Calculated properties

crystal	system	theory	remark	result
non-polar orthorhombic HfO<sub>2</sub> (space group Pbcn) co-doped with 12.5 cat.% Sc and 6.25 cat.% Mo	stress-free, one quasi-random Hf26Sc4Mo2O64 cell	DFT (PBEsol)	not checked against measurements	energy relative to the polar orthorhombic Pca2_1 phase 32.6 meV per formula unit
Hf-site In near the a-HfO<sub>2</sub>/a-In<sub>2</sub>O<sub>3</sub> interface	2.2 Å into the amorphous HfO2 from interface 1, at a site bonded to 6 O	hybrid DFT (HSE06)	one site in one model	net spin moment, q = -1 0.00 μ_B; closest-neighbor bond length of the In atom, to O, charge state -1 2.063 angstrom; net atomic charge on the In atom from IAO population analysis, charge state -1 1.15 e
CH<sub>3</sub>CH(CH<sub>3</sub>)O* → CH<sub>3</sub>CHCH<sub>3</sub>* + O* on N/Ti-terminated TiN(100)	-	harmonic transition-state theory on optB88-vdW//rev-vdW-DF2	the same calculation in rev-vdW-DF2 missed its lab check on barriers	log10 of the forward rate constant in s⁻¹ at 200 °C -2.9; log10 of the forward rate constant in s⁻¹ at 300 °C 0.1; log10 of the forward rate constant in s⁻¹ at 400 °C 2.3; common logarithm of the rate constant of the back reaction in s⁻¹ per site, at 300 °C and unit coverages 1.4
Zr(NEtMe)4 adsorbed on Ge(100)-(2×1), with one H on each dimer atom	coverage 0.39 per nm², intact	RPBE-D3//r2SCAN+rVV10	not checked against measurements	energy of adsorption, negative when adsorption is favorable -0.68 eV
gaseous ZnMe(iBu)	name: isobutyl(methyl)zinc	binary-encounter-Bethe (BEB) theory on G0W0 levels//ωB97X-D3(BJ)	not checked against measurements	electron-impact ionization rate constant (Maxwellian EEDF, T<sub>e</sub> = 2 eV) 4.3e-16 m³/s; electron-impact ionization rate constant (Maxwellian EEDF, T<sub>e</sub> = 3 eV) 3.6e-15 m³/s; electron-impact ionization rate constant (Maxwellian EEDF, T<sub>e</sub> = 5 eV) 2.4e-14 m³/s; electron-impact ionization rate constant (Maxwellian EEDF, T<sub>e</sub> = 10 eV) 1.2e-13 m³/s
aqueous equilibrium [As(C2H4NO2)(OH)5]⁻ ⇌ [AsO3(C2H4NO2)]²⁻ + 2 H2O + H⁺	ligand, in any protonation state: glycinate	LC-ωPBE-D3(BJ)/SMD//B3LYP-D4 with no outer waters and a literature proton hydration energy	the same calculation in ωB97M-V/SMD missed its lab check; the method's mean absolute error on like measurements is 4.1 log units	pK_a at 25 °C 9.7
ceria (CeO2)	Au on Ce's site	r2SCAN with HSE06 band edges	spin-orbit coupling matters here, and is left out; less sure for a partly filled d or f shell; r2SCAN misplaces the host's 4f levels; a lower state may be missing; the host's gap may be too narrow	trap level E<sub>t</sub> − E<sub>v</sub> (−/2−) 2.80 eV; trap depth E<sub>c</sub> − E<sub>t</sub> (−/2−) 0.82 eV; trap level E<sub>t</sub> − E<sub>v</sub> (2−/3−) 3.07 eV; trap depth E<sub>c</sub> − E<sub>t</sub> (2−/3−) 0.56 eV
lone Al adatom on bare anatase TiO<sub>2</sub>(101)	-	DFT (PBEsol)	the same calculation in r2SCAN+rVV10 missed its lab check on barriers; the adatom is metastable, as it's lower once it enters or rearranges the surface; it lies within the top layers, so is no ordinary adatom	E<sub>a</sub> for hopping along the fast-diffusion direction 1.778 eV; hopping diffusion barrier E<sub>hop</sub> along the next-easiest direction after the easiest 2.383 eV
H in place of one Si atom 3.1 Å below the Ni-terminated δ-Ni2Si(100) surface	axes b < a < c, H sits at the side of the vacancy, whose formation is included	rev-vdW-DF2	this method missed its lab check on pure metals; the clean slab may be magnetic	substitutional formation energy of H on the Si site relative to ½ H<sub>2</sub>(g) and bulk Si 2.34 eV
bare Pt(111) facet	reaction Me* → CH2* + H* (ligand's decomposition on a metal; following CH4 → Me* + H), 1.07 nm² cell	transition-state theory on RPBE//r2SCAN+rVV10	its electronic state is in doubt	log10[k(100 °C)/s⁻¹] 1.1; log10[k(200 °C)/s⁻¹] 3.3; log10[k(300 °C)/s⁻¹] 4.8; log10[k(400 °C)/s⁻¹] 5.9
clean zincblende ZnS(110)	etch step *Zn + *SH + HCl(g) → *Zn-Cl + H2S(g) (HCl turning SH into H2S; once the site has reacted with 1 HCl), 1.22 nm² cell	HSE06-D3(BJ)//r2SCAN+rVV10	not checked against measurements; the product is barely a minimum	ΔE<sub>rxn</sub> (separated reactants → adsorbed products, before desorption) 0.16 eV
Si2Cl6 adsorbed on hydroxylated β-Ga2O3(010), with 5.8 terminal OH and 5.8 bridging OH per nm²	coverage 0.73 per nm², intact	r2SCAN+rVV10	partly dissociated, with a bond stretched by over 18%; at best metastable, as a reacted form is lower in r2SCAN+rVV10; a bond of the surface opens	surface deformation energy 2.90 eV; deformation energy of the adsorbate 3.35 eV; adsorbate-surface interaction energy relative to the deformed fragments -7.50 eV; ΔE<sub>c</sub>,nl on adsorption (nonlocal dispersion term) -0.55 eV
reactant complex (RC) for the ligand-exchange reaction TiH<sub>3</sub>Br + AlH<sub>3</sub> → TiH<sub>4</sub> + AlH<sub>2</sub>Br in the gas phase	singlet	ωB97X-D3(BJ)	-	molar entropy at 298 K and 1 bar referenced to the isolated reactants -144.4 J/(mol K); Ti–Al bond length (additional bond between the reactants) 2.46 angstrom; Mayer bond order (MBO) of the additional Ti–Al bond linking the reactants 0.62; Ti–H bond length (additional bond between the reactants) 1.95 angstrom; Mayer bond order (MBO) of the additional Ti–H bond linking the reactants 0.31; H–Al bond length (additional bond between the reactants) 1.68 angstrom
bare (100)-oriented copper surface	C atom (in C6H18N3Sn; bonded to 3 H and N; one of 6 alike) of reacted Sn(NMe2)4 (split into C6H18N3Sn (on Cu) and C2H6N (on Cu)), coverage 0.99 per nm²	RPBE ΔSCF on r2SCAN+rVV10 geometries	its lab check passed, but had no case like this; other products may be lower	C 1s binding energy (referenced to the Fermi level, calibrated to one measured line) 285.37 eV
aluminum vacancy near the Al<sub>2</sub>O<sub>3</sub>/Al<sub>0.25</sub>Ga<sub>0.75</sub>N(0001) interface	6.0 Å into the Al0.25Ga0.75N from interface 1, the Ga face, (0001), of Al0.25Ga0.75N against Al2O3, at a site bonded to 4 N, Fermi level at the VBM of Al0.25Ga0.75N, against fcc Al	hybrid DFT (HSE06)	one site in one model; the defect moves or rebonds away from this site; a hybrid's energy for a metal is a doubtful reference; not checked against measurements	ΔE<sub>f</sub>, charge state +4 6.32 eV; ΔE<sub>f</sub>, charge state +3 6.48 eV; ΔE<sub>f</sub>, charge state +2 7.61 eV
amorphous ternary oxide containing gallium and zinc in a mole ratio of 1 to 5	Zn atom (bonded to 4 O; 3.22 Å from the defect) at an O vacancy holding one H (charge -1; as H on metal; the missing O was bonded to 4 Zn; nearest metals Zn at 1.6 Å, Zn at 1.8 Å, Zn at 1.8 Å, Zn at 2.5 Å and Zn at 3.4 Å)	LAK on r2SCAN geometries	such values missed their lab check; a learned potential made the glass; metals trap two of the electrons, and in HSE06 such forms are almost never as stable as charge +1	⁶⁷Zn quadrupolar coupling constant C_Q -19.1 MHz
amorphous ternary oxide containing indium and zinc in a mole ratio of 2 to 1	O atom (bonded to 3 In and 1 Zn; 3.28 Å from the defect) at an O vacancy holding one H (charge +1; as H on metal; the missing O was bonded to 3 In and 1 Zn; nearest metals Zn at 2.0 Å, In at 2.1 Å, In at 2.2 Å, In at 2.8 Å and In at 3.5 Å)	HSE06 on r2SCAN geometries	such values missed their lab check; a learned potential made the glass	¹⁷O quadrupolar coupling constant C_Q 1.71 MHz
regular network Si-O bond near the interface of a-SiO<sub>2</sub> with an a-Hf<sub>0.5</sub>Zr<sub>0.5</sub>O<sub>2</sub> overlayer	1.5 Å into the amorphous SiO2 from interface 1, total charge 0, reaction: Si-O + H2 → Si-H + H-O	HISS + transition-state theory with a kT/h prefactor	one path at one site in one model; not checked against measurements	log10 k<sub>f</sub> (k<sub>f</sub> in s⁻¹, ZPE-corrected) at 125 °C 2.1; log10 k<sub>f</sub> (k<sub>f</sub> in s⁻¹, ZPE-corrected) at 400 °C 6.7; decadic logarithm of the ZPVE-corrected rate constant of the reverse reaction in s⁻¹ at 125 °C -0.2; decadic logarithm of the ZPVE-corrected rate constant of the reverse reaction in s⁻¹ at 400 °C 5.4
HMe-amd adsorbed on Al/Cu-terminated θ-CuAl2(101)	HMe-amd: N,N'-dimethylacetamidine	rev-vdW-DF2	-	ΔE<sub>ZPE</sub>,ads 0.06 eV; Bader charge on the adsorbate (net) -0.15 e; ΔΦ<sub>ads</sub> at an area of 1.41 nm² per adsorbate -1.24 eV; largest harmonic frequency of the adsorbed species 3281 cm^-1
β-Si3N4(0001) with 6.0 F and 6.0 NH per nm²	etch step (*N)2SiF2 + HCl(g) → (*N)SiClF2 + *NH (HCl breaking the Si-N back bond; once the site has reacted with 1 HF; the site also has a dative bond to *NH2), 1.50 nm² cell	HSE06-D3(BJ)//r2SCAN+rVV10 with a CCSD(T) cluster correction	not checked against measurements	ΔE<sub>ads</sub> prior to reaction (< 0 when bound) -0.31 eV
bare monoclinic WO3(001)	ordered monolayer of the carboxylic acid C7HF5O2 (R-COOH → RCOO* + H*, R = pentafluorophenyl, H* on a surface anion), 1.84 molecules per nm², 1 per cell	rev-vdW-DF2	not checked against measurements; protons moved, so the layer isn't quite the equation's product	average reaction energy per adsorbate (uncoated surface and gas as reference, negative = favourable) -1.46 eV; SAM formation energy per area vs the unfunctionalized surface and gas-phase precursor (favorable when negative) -2.7 eV/nm²
c-SrTiO<sub>3</sub>:Hf (Pm-3m) with Hf_Ti on 6.25% of Ti sites, 1.0×10²¹ cm⁻³	periodic array of neutral dopants, at the undoped r2SCAN lattice, no spin-orbit coupling	HSE06 on r2SCAN geometries	not checked against measurements; forms that distort the whole host were lower	M<sub>rms</sub>·V<sub>cell</sub> for dopant scattering of electrons (q = 0.80 Å⁻¹, states 0.09 eV from E<sub>c</sub>) 75 eV Å³
reaction Hf(N(CH3)2)3(NH3)(Cp)* → Hf(HN(CH3)2)(N(CH3)2)2(NH2)(Cp)* on Hf/N-terminated HfN(100)	-	harmonic transition-state theory on optB88-vdW//rev-vdW-DF2	the same calculation in rev-vdW-DF2 missed its lab check on barriers; a much lower path may exist	log10 of the forward rate constant in s⁻¹ at 200 °C -5.1; log10 of the forward rate constant in s⁻¹ at 300 °C -1.9; log10 of the forward rate constant in s⁻¹ at 400 °C 0.3; log10(k_−1/s⁻¹), reverse step, T = 300 °C -8.9
interstitial O in amorphous In-Ga oxide (In:Ga = 1:1)	at a site where it rests at charge 0 as a peroxide ion, with O bonded to Ga at 1.94 Å, In at 2.27 Å, and O bonded to Ga at 1.89 Å, Ga at 2.07 Å, Fermi level at the conduction band minimum, against ½O2	hybrid DFT (HSE06)	a learned potential made the glass; not checked against measurements, and a related check on crystals missed; a single hole may be bound too weakly; one site in one model	ΔE<sub>f</sub> (charge -1) 0.69 eV